Simulation summary

formula & symmetry & system & theory & result & expt. \\
\hline
ordered TiGa0.5Al0.5 & Pmmm & +1% biaxial strain in the (001) plane & PBE & lattice parameter a 2.853 Å; cell parameter along the b axis 4.070 Å; length of lattice vector c 5.587 Å; calculated density 4.925 g/cm³; mean nearest-neighbour distance 2.791 Å; shortest center-to-vertex distance in the Ga coordination polyhedron 2.794 Å & - \\
Co3Pd & R-3m & - & PBEsol & lattice parameter a 2.556 Å; length of lattice vector c 24.63 Å; calculated density 10.12 g/cm³; mean nearest-neighbour distance 2.459 Å; shortest center-to-vertex distance in the Pd coordination polyhedron 2.556 Å; longest Pd–neighbour distance in the first coordination sphere 2.631 Å & - \\
ordered MoS1.5Se0.5 & C2/m & +1.6% biaxial strain in the (100) plane & PBE+D3(BJ) & lattice parameter a 25.03 Å; cell parameter along the b axis 3.231 Å; length of lattice vector c 5.591 Å; calculated density 5.522 g/cm³; mean nearest-neighbour distance 2.430 Å; shortest center-to-vertex distance in the S coordination polyhedron 2.406 Å & - \\
YScAl2O6 & P-3m1 & - & PBE & lattice parameter a 3.359 Å; length of lattice vector c 11.56 Å; calculated density 4.170 g/cm³; mean nearest-neighbour distance 1.937 Å; shortest center-to-vertex distance in the Al coordination polyhedron 1.845 Å; longest Al–neighbour distance in the first coordination sphere 1.939 Å & - \\
Eu2Nd3Hg3 & P63/mcm & - & PBE+U & lattice parameter a 9.225 Å; length of lattice vector c 6.983 Å & - \\
LaScAl2O6 & P4/mmm & - & PBE & lattice parameter a 3.732 Å; length of lattice vector c 7.454 Å; calculated density 5.339 g/cm³; mean nearest-neighbour distance 2.001 Å; shortest center-to-vertex distance in the Sc coordination polyhedron 2.579 Å; longest Sc–neighbour distance in the first coordination sphere 2.639 Å & - \\
SrNi3Cr4O12 & Im-3 & - & PBE+U & lattice parameter a 7.406 Å & - \\
NbV3O8 & P2/m & - & PBEsol & lattice parameter a 4.605 Å; cell parameter along the b axis 2.909 Å; length of lattice vector c 9.197 Å; calculated density 5.037 g/cm³; mean nearest-neighbour distance 1.910 Å; β (conventional cell) 90.62 deg & - \\
MgZnSSe & P3m1 & - & PBE & lattice parameter a 4.038 Å; length of lattice vector c 26.48 Å; calculated density 3.566 g/cm³; mean nearest-neighbour distance 2.448 Å; shortest center-to-vertex distance in the Mg coordination polyhedron 2.459 Å; longest Mg–neighbour distance in the first coordination sphere 2.590 Å & - \\
cubic perovskite sodium tantalate & - & - & PBE & lattice parameter a 3.982 Å; calculated density 6.624 g/cm³; mean nearest-neighbour distance 2.156 Å; shortest center-to-vertex distance in the Na coordination polyhedron 2.816 Å; longest Na–neighbour distance in the first coordination sphere 2.816 Å & a = 3.888 Å (cubic perovskite type); NaTaO3 (perovskite type, Pnma): density 7.119 g/cm³ (X-ray cell volume) \\
CaCdCl4 & C2/m & - & PBE+D3(BJ) & lattice parameter a 11.71 Å; cell parameter along the b axis 3.972 Å; length of lattice vector c 6.846 Å; calculated density 3.131 g/cm³; mean nearest-neighbour distance 2.670 Å; β (conventional cell) 101.3 deg & - \\
Co2Pd2Mn & R3m & +1.2% biaxial strain in the (0001) plane & PBEsol & lattice parameter a 2.700 Å; length of lattice vector c 30.90 Å; calculated density 9.847 g/cm³; mean nearest-neighbour distance 2.504 Å; shortest center-to-vertex distance in the Co coordination polyhedron 2.402 Å; longest Co–neighbour distance in the first coordination sphere 2.700 Å & - \\
MoSi2-type Au2Al & I4/mmm & - & PBEsol & lattice parameter a 3.323 Å; length of lattice vector c 8.764 Å; calculated density 14.44 g/cm³; mean nearest-neighbour distance 2.722 Å; shortest center-to-vertex distance in the Al coordination polyhedron 2.722 Å; longest Al–neighbour distance in the first coordination sphere 3.323 Å & - \\
AgCu3Ni2Sn2 & Amm2 & +1.5% biaxial strain in the (010) plane & PBE & lattice parameter a 4.456 Å; cell parameter along the b axis 5.602 Å; length of lattice vector c 9.608 Å; calculated density 9.046 g/cm³; mean nearest-neighbour distance 2.657 Å; shortest center-to-vertex distance in the Sn coordination polyhedron 2.682 Å & - \\
ordered Mg0.5Zn0.5Cu3 & P4/mmm & +0.8% biaxial strain in the (110) plane & r²SCAN & lattice parameter a 3.688 Å; length of lattice vector c 7.393 Å; calculated density 7.777 g/cm³; mean nearest-neighbour distance 2.573 Å; shortest center-to-vertex distance in the Cu coordination polyhedron 2.568 Å; longest Cu–neighbour distance in the first coordination sphere 2.655 Å & - \\
TlAlH4 & I4/mcm & - & PBE & lattice parameter a 4.907 Å; length of lattice vector c 12.19 Å; calculated density 5.329 g/cm³; mean nearest-neighbour distance 1.916 Å; shortest center-to-vertex distance in the Al coordination polyhedron 1.724 Å; longest Al–neighbour distance in the first coordination sphere 1.769 Å & - \\